Computed values

We ran r2SCAN+U on Zn15Ni13Co2O30(OH)2 (Cm, no. 8) and found that its volume is 9 Å^3/atom.
When Ti11Pt3B12C4 (P-3m1, no. 164) is calculated with r2SCAN, the crystallographic density Dx is 7.17 g/cm^3, the decomposition energy ΔEd (compound minus competing phases) is 56 meV atom⁻¹, the cohesive energy is 6.77 eV/atom and the D(EF) is 0.17 per eV per atom.
When Cr2Ta2S7 (P3, no. 143) is calculated with r2SCAN, the bulk modulus B is 62 GPa.
When interstitial H in AgBeGaTe3 (Cc, no. 9) is calculated with r2SCAN+rVV10, against HSE06's band edges, the ionisation energy of the defect's deepest level with respect to the closer band edge is 0.82 eV, the donor level below the CBM is 1.00 eV, the acceptor ionization energy ΔEA from the valence band edge is 0.82 eV and the formation energy of H_i⁺ at the VBM is 1.03 eV.
When KW5ReAsTe7(100) surface (Pm, no. 6) is calculated with r2SCAN (remark: on the Te side of (100), next to As), the CH4 dissociation barrier starting from the gas-phase molecule at the r2SCAN level is 1.56 eV, the r2SCAN dissociative adsorption energy of CH4 (adjacent fragments) is -0.31 eV and the TS energy for CH4 bond scission calculated with the r2SCAN meta-GGA is 1.56 eV.
When Ni3CuAl4 (Im-3m, no. 229) is calculated with r2SCAN, the shear modulus μ is 80 GPa and the elastic modulus is 207 GPa.
We ran r2SCAN on alpha-ThSi2-type LaGe2 (I41/amd, no. 141) and found that its volume is 24 Å^3/atom.
We ran r2SCAN+rVV10 on NaLiTlMgSbSe4(0001) surface (P63mc, no. 186) (remark: may be polar) and found that its surface energy per unit area is 0.4 J m⁻².
When Ni3SnBi (Pnma) is calculated with r2SCAN+rVV10, the formation enthalpy is -0.1 eV/atom.
When CuPt-ordered InSb0.5As0.5 is calculated with r2SCAN+rVV10, the volume is 31 Å^3/atom.
When Ba7Ir2O12 (R32) is calculated with r2SCAN, the net magnetization is 0.0 μ_B/atom.
We ran r2SCAN on Dy4IrAl (F-43m) and found that its volume is 25 Å^3/atom.